Compound  Space group  Method  Remark  Result
Cu2AlBiO6  R3  DFT (PBEsol)  doubtful: the cell is unstable against strain in DFT  elastic constant C11 240.4 GPa; elastic constant C12 177.4 GPa; elastic constant C13 105.0 GPa; elastic constant C33 208.4 GPa; elastic constant C44 -4.33 GPa
Ba2ZrPbO6  I4/m  DFT (PBEsol)  doubtful: the cell is unstable against strain in DFT  elastic constant C11 226.9 GPa; elastic constant C12 86.00 GPa; elastic constant C13 91.71 GPa; elastic constant C33 262.3 GPa; elastic constant C44 -15.02 GPa
AgZnNO4  I-4  DFT (PBEsol)  doubtful: the cell is unstable against strain in DFT  elastic constant C11 130.9 GPa; elastic constant C12 123.9 GPa; elastic constant C13 85.79 GPa; elastic constant C33 70.24 GPa; elastic constant C44 -6.45 GPa
Ir2PdGa  P4/mmm  r2SCAN meta-GGA  doubtful: the cell is unstable against strain in DFT  elastic constant C11 437.4 GPa; elastic constant C12 91.84 GPa; elastic constant C13 238.2 GPa; elastic constant C33 312.3 GPa; elastic constant C44 164.1 GPa
Cs2LiSb  F-43m  MACE-MPA-0 (machine-learned potential)  doubtful: the cell is unstable against strain in DFT  elastic constant C11 27.12 GPa; elastic constant C12 11.72 GPa; elastic constant C44 -25.55 GPa
K2InF5  P4/mmm  PET-MAD-S 1.6 (machine-learned potential)  doubtful: the cell is unstable against strain in DFT  elastic constant C11 38.68 GPa; elastic constant C12 4.51 GPa; elastic constant C13 7.91 GPa; elastic constant C33 128.4 GPa; elastic constant C44 -5.09 GPa
HfZrHg2  P4mm  DFT (PBEsol)  doubtful: the cell is unstable against strain in DFT  elastic constant C11 99.72 GPa; elastic constant C12 142.7 GPa; elastic constant C13 93.17 GPa; elastic constant C33 161.0 GPa; elastic constant C44 52.10 GPa
LaScCu2O2Te2  P4mm  DFT (PBEsol)  doubtful: the cell is unstable against strain in DFT  elastic constant C11 157.1 GPa; elastic constant C12 47.76 GPa; elastic constant C13 56.39 GPa; elastic constant C33 103.0 GPa; elastic constant C44 -8.22 GPa
Ti3Rh  Pm-3n  DFT (PBEsol)  doubtful: the cell is unstable against strain in DFT  elastic constant C11 183.2 GPa; elastic constant C12 151.8 GPa; elastic constant C44 -16.39 GPa
ZnScIrPt  F-43m  PET-MAD-S 1.6 (machine-learned potential)  -  elastic constant C11 174.1 GPa; elastic constant C12 176.4 GPa; elastic constant C44 92.47 GPa
Rb2ScInBr6  R-3  DFT (PBEsol)  -  elastic constant C11 27.50 GPa; elastic constant C12 17.17 GPa; elastic constant C13 10.97 GPa; elastic constant C33 15.06 GPa; elastic constant C44 2.63 GPa; highest zone-centre vibration of the computed cell 221.8 cm⁻¹
InFBrI  R3m  SevenNet-l3i5+D3(BJ) (machine-learned potential)  doubtful: the cell is unstable against strain in DFT  elastic constant C11 48.42 GPa; elastic constant C12 61.80 GPa; elastic constant C13 11.30 GPa; elastic constant C33 28.18 GPa; elastic constant C44 4.43 GPa
YC8  P6/mmm  MACE-MPA-0 (machine-learned potential)  -  elastic constant C11 666.6 GPa; elastic constant C12 112.7 GPa; elastic constant C13 18.25 GPa; elastic constant C33 182.4 GPa; elastic constant C44 -12.40 GPa
MnNi7  Fm-3m  HSE06 hybrid DFT  -  elastic constant C11 207.6 GPa; elastic constant C12 137.2 GPa; Poisson's ratio (Hill average) 0.463; longitudinal speed of sound in a polycrystal 4.552 km/s; transverse speed of sound in a polycrystal 1.200 km/s; elastic Debye temperature 181.6 K
TiTaMoRu3  P3m1  DFT (PBEsol)  doubtful: the cell is unstable against strain in DFT  elastic constant C11 355.6 GPa; elastic constant C12 247.5 GPa; elastic constant C13 195.2 GPa; elastic constant C33 377.2 GPa; elastic constant C44 -37.60 GPa
TiRhCuSn  F-43m  DFT (PBEsol)  doubtful: the cell is unstable against strain in DFT  elastic constant C11 165.3 GPa; elastic constant C12 175.3 GPa; elastic constant C44 71.25 GPa
BaPt2Li4  I4/mmm  DFT (PBEsol)  doubtful: the cell is unstable against strain in DFT  elastic constant C11 38.53 GPa; elastic constant C12 70.18 GPa; elastic constant C13 33.06 GPa; elastic constant C33 140.9 GPa; elastic constant C44 9.78 GPa
Ca2ScRuO6  Fm-3m  DFT (PBEsol)  not the ground state; doubtful  elastic constant C11 337.8 GPa; elastic constant C12 80.63 GPa; elastic constant C44 -46.99 GPa
CaTlO6Cl  P312  MACE-MPA-0 (machine-learned potential)  -  elastic constant C11 95.50 GPa; elastic constant C12 151.8 GPa; elastic constant C13 24.87 GPa; elastic constant C33 64.68 GPa; elastic constant C44 20.44 GPa
ScLiSe2  R3m  PET-OMAD-S (machine-learned potential)  -  elastic constant C11 83.28 GPa; elastic constant C12 27.15 GPa; elastic constant C13 19.18 GPa; elastic constant C33 92.42 GPa; elastic constant C44 -5.43 GPa
HfIrAuSn  I-4m2  DFT (PBEsol)  doubtful: the cell is unstable against strain in DFT  elastic constant C11 213.2 GPa; elastic constant C12 140.3 GPa; elastic constant C13 163.8 GPa; elastic constant C33 225.2 GPa; elastic constant C44 45.61 GPa
Ge2CdS2Te  P3m1  DFT (PBEsol)  -  elastic constant C11 105.4 GPa; elastic constant C12 43.45 GPa; elastic constant C13 37.82 GPa; elastic constant C33 69.97 GPa; elastic constant C44 -3.38 GPa
Na2ZnSiSe4  I-4  PET-OMAD-S (machine-learned potential)  -  elastic constant C11 61.45 GPa; elastic constant C12 24.87 GPa; elastic constant C13 26.72 GPa; elastic constant C33 23.71 GPa; elastic constant C44 16.52 GPa
MnFe2Ni3  P4/mmm  r2SCAN meta-GGA  doubtful: the cell is unstable against strain in DFT  elastic constant C11 139.1 GPa; elastic constant C12 258.1 GPa; elastic constant C13 113.0 GPa; elastic constant C33 284.5 GPa; elastic constant C44 101.7 GPa
AuSO4  I-4  MACE-MPA-0 (machine-learned potential)  -  elastic constant C11 -35.57 GPa; elastic constant C12 149.7 GPa; elastic constant C13 22.23 GPa; elastic constant C33 41.23 GPa; elastic constant C44 17.07 GPa
Al2Zr2O7  Fd-3m  MACE-MPA-0 (machine-learned potential)  -  elastic constant C11 284.7 GPa; elastic constant C12 57.36 GPa; elastic constant C44 -27.24 GPa
bismuth niobate  I41/a  PET-MAD-S 1.6 (machine-learned potential)  doubtful: the cell is unstable against strain in DFT  elastic constant C11 182.4 GPa; elastic constant C12 121.0 GPa; elastic constant C13 62.18 GPa; elastic constant C33 156.6 GPa; elastic constant C44 23.71 GPa
PdSnF6  R-3  DFT (PBEsol)  doubtful: the cell is unstable against strain in DFT  elastic constant C11 10.64 GPa; elastic constant C12 4.15 GPa; elastic constant C13 10.41 GPa; elastic constant C33 43.32 GPa; elastic constant C44 -6.44 GPa
cesium magnesium iodide  P63/mmc  DFT (PBEsol)  -  elastic constant C11 24.47 GPa; elastic constant C12 8.24 GPa; elastic constant C13 4.00 GPa; elastic constant C33 30.42 GPa; elastic constant C44 -0.48 GPa
Ca2SnGeAs4  I-4  PET-MAD-S 1.6 (machine-learned potential)  doubtful: the cell is unstable against strain in DFT  elastic constant C11 103.3 GPa; elastic constant C12 42.19 GPa; elastic constant C13 33.74 GPa; elastic constant C33 32.03 GPa; elastic constant C44 17.61 GPa
CaBeGe  F-43m  PET-OMat-S (machine-learned potential)  -  elastic constant C11 108.8 GPa; elastic constant C12 24.38 GPa; elastic constant C44 -11.53 GPa
lutetium tantalate  I41/a  DFT (PBEsol)  doubtful: the cell is unstable against strain in DFT  elastic constant C11 280.2 GPa; elastic constant C12 142.1 GPa; elastic constant C13 69.28 GPa; elastic constant C33 231.7 GPa; elastic constant C44 26.48 GPa